First-principles data

4H-SiC [P63mc], Mg on Si's site next to Ti on Si's site, on the quasi-cubic site of Si and the quasi-cubic site of Si, net spin 2 μB at charge 0 and 1 μB at charge -1 | DD-r2SCAN (remark: the spin is unsure) | transition level above valence band (0/-1): 0.77 eV | transition level below conduction band (0/-1): 2.73 eV
HfO2 [Pca21], W on Hf's site, net spin 0 μB at charge +2 and 1 μB at charge +1 | DFT-r2SCAN (remark: this method missed its lab check) | transition level above valence band (+2/+1): 2.39 eV | transition level below conduction band (+2/+1): 2.55 eV